DFT results

formula  symmetry  functional  formation energy [eV atom⁻¹]
BaN6NbW2  P6_3/mcm  r²SCAN  -0.43
GaMgO4Sc  P2/m  r²SCAN  -2.97
Nd3SbSe3  R3c  r²SCAN  -1.95
Li3TaTe4  P-43m  r2SCAN+rVV10  -0.74